Formula  Symmetry  Case  Method  Remark  Result
the first transition state in the aqueous oxidation of the Si-Si bond of Si(GeH3)2(OH)-SiH3 (a cluster model of SiGe) by H2O2  -  3 further explicit waters, etchant at 1 mol/L, multistep oxidation; at this point: Si-O forms and H transfer  ωB97M-V/SMD//B3LYP-D4  -  Si-Si Wiberg bond order (bond to the leaving group) 0.94; IAO partial charge of the central Si 0.71 e; q_IAO(leaving Si) 0.35 e; Wiberg bond index of the forming Si–O bond 0.32
amorphous Si3N4 with 4.3×10¹⁴ cm⁻² NH2 and 4.3×10¹⁴ cm⁻² NH  -  reaction N-H* + MoOF4 → N-MoOF3* + HF at a full inhibitor layer of acetylacetone (enol) (bound by Hacac + NH2* → C5H7O2* + NH3; 3.4 per nm²), lateral cell area: 1.16 nm²  HSE06-D3(BJ)//r2SCAN+rVV10  not checked against measurements; its edge-sharing tetrahedra may be unusually reactive; one patch of a glass that a learned potential made; the slab has a lower form  final-state energy with products adsorbed, relative to reactants at infinite separation 0.38 eV; E(separated products) − E(separated reactants) 0.68 eV
the reaction NH3* + O* → NH2* + OH* on Al/Rh-terminated RhAl(110)  -  -  rev-vdW-DF2  not checked against measurements  reaction energy at infinite separation of the adsorbed species 0.25 eV
AlN (wurtzite), Zn content 25% and Ta content 12.5% of cation sites  -  zero pressure, single Al30Zn12Ta6N48 SQS realization, lowest switching path found with all atoms free to move independently, 48 f.u.  HSE06 on r2SCAN+rVV10 geometries  not checked against measurements  polarisation switching barrier 66.0 meV per formula unit
B31 nickel monosilicide  -  Si_Ni defect  r2SCAN  not checked against measurements  relaxation volume ΔV_rel 5.7 Å3; biaxial strain coefficient of the formation energy, (001) plane, tensile strain positive -107 meV/%; strain derivative of the defect formation energy under uniaxial tension along [100] 32 meV/%
one N atom in W(110) (substitutional site, top surface layer)  -  N shifts off the site during geometry optimization  rev-vdW-DF2  metastable, as the impurity lies lower away from the site  z(N) − z(top atoms of clean surface) 0.20 Å; displacement Δr of N from its nominal lattice site 1.42 Å; distance between N and the closest W atom 2.04 Å; Bader charge of the nitrogen atom -1.32 e; maximum relaxation distance of any host atom 0.27 Å
NH2/Si(100)-(2×1)-F (one F bonded to each dimer atom)  -  coverage 0.85 × 10¹⁴ cm⁻², molecular state  r2SCAN+rVV10  not checked against measurements; at best metastable, as a reacted form is lower in r2SCAN+rVV10; a bond of the surface opens  binding energy to the surface (negative if bound) -2.46 eV
moly disulfide  P63/mmc  2H, tensile loading ∥ [2-1-10], uniaxial stress state  r2SCAN+rVV10  -  Cauchy stress at 15% tensile strain 17.3 GPa